First-principles data

According to DFT (PBEsol), Co4Ni3 [P6_3/m, hexagonal] has a shear sound speed (polycrystalline) of 3.440 km/s and a Debye characteristic temperature from elastic data of 524.2 K.